According to r2SCAN, Li4GeIrO6 in C2, #5 has a largest sphere-integrated spin magnetic moment of 0.46 μB.
According to r2SCAN, SnAuCe in P6_3/mmc, #194 has a largest sphere-integrated spin magnetic moment of 1.08 μB and an energy of the lowest competing magnetic order relative to the lowest altermagnetic order of -1.0 meV per magnetic atom.
At the r²SCAN+U+rVV10 level, Mn5AgBr12 in C2/m, #12 shows a largest sphere-integrated spin magnetic moment of 4.55 μB.
According to r²SCAN+U+rVV10, Cu2CoF8 in P-1 has a largest sphere-integrated spin magnetic moment of 3.09 μB.
At the r2SCAN level, Ti3B2 in P4/mbm, #127 shows a largest sphere-integrated spin magnetic moment of 0.87 μB and an energy of the lowest competing magnetic order relative to the lowest altermagnetic order of -85 meV per magnetic atom.
According to r2SCAN, V2Ti2GaS8 in Imm2, #44 has a largest sphere-integrated spin magnetic moment of 1.74 μB and an energy of the lowest competing magnetic order relative to the lowest altermagnetic order of -141 meV per magnetic atom.
According to r²SCAN+U, PbMn3P3O12 in Imma, #74 has a largest sphere-integrated spin magnetic moment of 4.23 μB and an energy of the lowest competing magnetic order relative to the lowest altermagnetic order of -8.1 meV per magnetic atom.
According to r2SCAN, LiCmSe2 in I41/amd has a largest sphere-integrated spin magnetic moment of 6.73 μB.
At the r2SCAN level, G-phase Co16Hf6Si7 shows a largest sphere-integrated spin magnetic moment of 1.13 μB and an energy of the lowest competing magnetic order relative to the lowest altermagnetic order of -61 meV per magnetic atom.
At the r²SCAN+U level, InTiVF6 in C2/c shows a largest sphere-integrated spin magnetic moment of 2.28 μB.
At the r²SCAN+U level, V3Na5F14 in Cccm, #66 shows a largest sphere-integrated spin magnetic moment of 1.52 μB, a splitting between spin-up and spin-down bands averaged over the top 1 eV of filled states of 0.020 eV, a mean spin-splitting energy over the first 1 eV of the unoccupied bands of 0.008 eV and an energy of the lowest competing magnetic order relative to the lowest altermagnetic order of 0.0 meV per magnetic atom.
At the r²SCAN+U level, Ba2CuUO6 in I4/m shows a largest sphere-integrated spin magnetic moment of 0.69 μB.
At the r²SCAN+rVV10 level, NpCe2Cs3Te6 in C2/m, #12 shows a largest sphere-integrated spin magnetic moment of 3.83 μB.
At the r2SCAN level, Co2RhGa3 in P4/mmm shows a largest sphere-integrated spin magnetic moment of 0.77 μB.
At the r2SCAN level, MnPb2SbO8 in C2/m, #12 shows a largest sphere-integrated spin magnetic moment of 3.26 μB.
According to r2SCAN, Ti2NiB2 in Cmmm has a largest sphere-integrated spin magnetic moment of 0.23 μB.
According to r²SCAN+U, FeLi5Br8 in Cmmm, #65 has a largest sphere-integrated spin magnetic moment of 4.03 μB.
According to r²SCAN+U, cubic double perovskite TaCrSr2O6 has a largest sphere-integrated spin magnetic moment of 2.37 μB.
At the r2SCAN level, Mn6Ru6Ga3Ge in R-3m shows a largest sphere-integrated spin magnetic moment of 3.49 μB.
According to r2SCAN, CoIr5 in C2/m has a largest sphere-integrated spin magnetic moment of 2.00 μB.
At the r²SCAN+U level, Fe2LiP3O10 in P2_1/m, #11 shows a largest sphere-integrated spin magnetic moment of 3.49 μB, a splitting between spin-up and spin-down bands averaged over the top 1 eV of filled states of 0.001 eV, a mean spin-splitting energy over the first 1 eV of the unoccupied bands of 0.002 eV and an energy of the lowest competing magnetic order relative to the lowest altermagnetic order of 0.0 meV per magnetic atom.
At the r2SCAN level, Fe2UB6 in Immm, #71 shows a largest sphere-integrated spin magnetic moment of 1.81 μB.
At the r2SCAN level, Sc2Y4La in P1, #1 shows a largest sphere-integrated spin magnetic moment of 0.22 μB.
According to r2SCAN, AuPdVTa in P4mm, #99 has a largest sphere-integrated spin magnetic moment of 1.56 μB.
According to r²SCAN+U, BaFe2IrO8 in C2/m, #12 has a largest sphere-integrated spin magnetic moment of 3.73 μB.
At the r2SCAN level, TiCoZn2 in Pmmn shows a largest sphere-integrated spin magnetic moment of 1.27 μB.
According to r2SCAN, Mo3S4 in P-1, #2 has a largest sphere-integrated spin magnetic moment of 0.28 μB.
According to r²SCAN+U, PuCuAcO6 in C2, #5 has a largest sphere-integrated spin magnetic moment of 1.15 μB.
At the r²SCAN+U+rVV10 level, Co2HgCl6 in C2/c, #15 shows a largest sphere-integrated spin magnetic moment of 2.57 μB and an energy of the lowest competing magnetic order relative to the lowest altermagnetic order of -0.7 meV per magnetic atom.
According to r2SCAN, Y3MnAlS7 in P63 has a largest sphere-integrated spin magnetic moment of 4.18 μB, a splitting between spin-up and spin-down bands averaged over the top 1 eV of filled states of 0.015 eV, a mean spin-splitting energy over the first 1 eV of the unoccupied bands of 0.022 eV and an energy of the lowest competing magnetic order relative to the lowest altermagnetic order of 0.1 meV per magnetic atom.
According to r2SCAN, InZnIr2Co2Ti2 in P-4m2, #115 has a largest sphere-integrated spin magnetic moment of 1.42 μB, a splitting between spin-up and spin-down bands averaged over the top 1 eV of filled states of 0.067 eV, a mean spin-splitting energy over the first 1 eV of the unoccupied bands of 0.11 eV, a maximum current spin polarization of 6 % and an energy of the lowest competing magnetic order relative to the lowest altermagnetic order of 0.8 meV per magnetic atom.
At the r2SCAN level, NaBa3OsO6 in R-3c shows a largest sphere-integrated spin magnetic moment of 1.36 μB, a splitting between spin-up and spin-down bands averaged over the top 1 eV of filled states of 0.004 eV, a mean spin-splitting energy over the first 1 eV of the unoccupied bands of 0.006 eV and an energy of the lowest competing magnetic order relative to the lowest altermagnetic order of 6.9 meV per magnetic atom.